First-principles data

* ordered Ge0.5Si0.5O2 (P2_12_12, #18), Ga substitutional on Ge, 1 in 4: DFT-PBE substitution energy E_sub 1.12 eV
* B1 SrS, P substitutional on S, 1 in 27: DFT-PBEsol substitution energy E_sub 3.58 eV
* A15 Ti3Ir, Pt substitutional on Ir, 1 in 8: DFT (r2SCAN) substitution energy E_sub -0.33 eV
* ordered Mg0.5Zn0.5Se (P3m1, #156), As substitutional on Se (next to 1 Mg and 3 Zn), under -0.8% of biaxial strain in the (0001) plane, 1 in 18: MACE-MPA-0 (machine-learned potential) substitution energy E_sub 1.76 eV
* ordered MgS0.5Se0.5 (P-4m2, #115), Cl substitutional on Se, 1 in 8: DFT-PBEsol substitution energy E_sub 0.96 eV
* TaSiC2 (P6_3mc, #186), vanadium substitutional on Ta, 1 in 8: MACE-MPA-0 (machine-learned potential) substitution energy E_sub -0.35 eV
* TaN (P-62m, #189), Zr substitutional on Ta (3-fold site), 1 in 18: PET-OMAD-S (machine-learned potential) substitution energy E_sub -0.62 eV
* HfMoAs2 (Imm2, #44), Sb substitutional on As (next to 2 Hf and 4 Mo), 1 in 18: DFT-PBE (remark: doubtful: it includes the strain energy of another functional's geometry) substitution energy E_sub 1.02 eV